Simulation summary

BaAu2Al3(110) surface in C2/m, monoclinic, 12.5 Å thin film by r²SCAN => average nearest-neighbor distance 2.683 angstrom, slab thickness d between the centres of the outermost atoms 11.89 angstrom, shortest interatomic contact 2.470 angstrom
K2PbSeTe(010) surface in P2_1/m, monoclinic, 9.0 Å thin film by HSE06 => average nearest-neighbor distance 3.037 angstrom, slab thickness d between the centres of the outermost atoms 7.746 angstrom, shortest interatomic contact 2.756 angstrom
Pb4SnTe5(100) surface in I4/mmm, tetragonal, 4.5 Å thin film by r²SCAN => average nearest-neighbor distance 3.022 angstrom, slab thickness d between the centres of the outermost atoms 2.478 angstrom, shortest interatomic contact 2.981 angstrom
Cr4ZnC2P(11-20) surface in P-6m2, hexagonal, 7.2 Å thin film by PBEsol => average nearest-neighbor distance 2.033 angstrom, slab thickness d between the centres of the outermost atoms 6.429 angstrom, shortest interatomic contact 1.872 angstrom
PbSn2S2Se(110) surface in Cmc2_1, orthorhombic, 5.7 Å thin film by HSE06 => average nearest-neighbor distance 2.626 angstrom, slab thickness d between the centres of the outermost atoms 4.230 angstrom, shortest interatomic contact 2.546 angstrom
tolbachite (copper dichloride) in C2/m, monoclinic, two-dimensional crystal, number of layers: 2 by r2SCAN+D3(BJ) => average nearest-neighbor distance 2.277 angstrom, z_max − z_min of the atomic positions 8.485 angstrom, mean interlayer distance 5.755 angstrom
Ti3MoC3(001) surface in Cmcm, orthorhombic, 10.7 Å thin film by r²SCAN => average nearest-neighbor distance 2.088 angstrom, slab thickness d between the centres of the outermost atoms 8.868 angstrom, shortest interatomic contact 2.049 angstrom
FeCo2Al8(001) surface in Immm, orthorhombic, 5.3 Å thin film by PBEsol (remark: not the ground state) => average nearest-neighbor distance 2.424 angstrom, slab thickness d between the centres of the outermost atoms 3.905 angstrom, shortest interatomic contact 2.357 angstrom
TaNi4Al5(110) surface in P4/mmm, tetragonal, 6.0 Å thin film by r²SCAN => average nearest-neighbor distance 2.468 angstrom, slab thickness d between the centres of the outermost atoms 4.228 angstrom, shortest interatomic contact 2.378 angstrom
RbAg2Cl3(010) surface in Immm, orthorhombic, 8.2 Å thin film by HSE06 => average nearest-neighbor distance 2.731 angstrom, slab thickness d between the centres of the outermost atoms 5.951 angstrom, shortest interatomic contact 2.562 angstrom
Sc2NiAl(110) surface in P4/mmm, tetragonal, 11.3 Å thin film by r²SCAN => average nearest-neighbor distance 2.701 angstrom, slab thickness d between the centres of the outermost atoms 9.248 angstrom, shortest interatomic contact 2.518 angstrom
YRhBi2(100) surface in P4/nmm, tetragonal, 6.8 Å thin film by r²SCAN => average nearest-neighbor distance 2.910 angstrom, slab thickness d between the centres of the outermost atoms 5.098 angstrom, shortest interatomic contact 2.640 angstrom
Sc4Ir3Ag(11-20) surface in R-3m, rhombohedral, 9.1 Å thin film by r²SCAN => average nearest-neighbor distance 2.700 angstrom, slab thickness d between the centres of the outermost atoms 7.106 angstrom, shortest interatomic contact 2.576 angstrom
GaAlSe3 in Cmc2_1, orthorhombic, two-dimensional crystal, 1L by HSE06+D3 => average nearest-neighbor distance 2.411 angstrom, z_max − z_min of the atomic positions 7.165 angstrom, a 3.770 angstrom, unit-cell edge length b 6.182 angstrom
rock-salt ZrN in Fm-3m, (001) surface, 15.9 Å film by r²SCAN => average nearest-neighbor distance 2.261 angstrom, slab thickness d between the centres of the outermost atoms 13.90 angstrom, shortest interatomic contact 2.178 angstrom
ordered Mg0.5Cd0.5S(100) surface in Pna2_1, orthorhombic, 3.5 Å thin film by HSE06 => average nearest-neighbor distance 2.384 angstrom, slab thickness d between the centres of the outermost atoms 1.751 angstrom, shortest interatomic contact 2.355 angstrom